* H/Ge(110) at a coverage of one H on every top-layer Ge atom, etch step (*Ge)(*GeH)2Ge• + CCl4(g) → (*Ge)(*GeH)2GeCl + CCl3(g) (the dangling bond taking Cl from CCl4), 1.36 nm² slab model: transition-state theory on HSE06-D3(BJ)//r²SCAN+rVV10 with a ωB97M-V cluster correction (remark: r2SCAN+rVV10 missed its lab check on barriers; semilocal DFT tends to lower or remove radicals' barriers) log₁₀ of the barrier-crossing rate (s⁻¹ per free site) from the gas phase at 25 °C and 1 Torr 4.3, log₁₀ of the barrier-crossing rate (s⁻¹ per free site) from the gas phase at 250 °C and 1 Torr 3.3, log₁₀ of the barrier-crossing rate (s⁻¹ per free site) from the gas phase at 600 °C and 1 Torr 2.9, base-10 logarithm of the first-order rate constant in s⁻¹ for reaction of the adsorbed reactant at 25 °C 10.4, base-10 logarithm of the first-order rate constant in s⁻¹ for reaction of the adsorbed reactant at 250 °C 11.2, base-10 logarithm of the first-order rate constant in s⁻¹ for reaction of the adsorbed reactant at 600 °C 11.7
* GaAs(100)-(2×2), ending in As-S pairs, band of the As-S stretch of S bonded to As and two Ga (one mode per cell), A_cell = 1.3 nm²: PBEsol (remark: not checked against measurements; rough, from few k-points) integrated IR absorption intensity per cell, summed over both in-plane polarisations 2.5 km/mol